optB88-vdW predicts that InCdI3 (Pmma, No. 51) has a net magnetization of 0.00 μ_B/atom.

r2SCAN gives Al2Fe9Zr6Si (P63/mcm, No. 193) a net magnetization of 0.00 μ_B/atom.

r2SCAN+U gives Ca5V2O10 (P21/c) a net magnetization of 0.00 μ_B/atom.

r2SCAN gives ZnF2 (I-42d, No. 122) a net magnetization of 0.00 μ_B/atom.

r2SCAN predicts that HfMgO3 (R-3, No. 148) has a net magnetization of 0.00 μ_B/atom.

r2SCAN+rVV10 gives Sn2Ge7Si6 (C2221) a net magnetization of 0.00 μ_B/atom.

HSE06 gives YInN2 (Pna21) a net magnetization of 0.00 μ_B/atom.

r2SCAN predicts that Tl3Ni6S8 (Amm2) has a net magnetization of 0.00 μ_B/atom.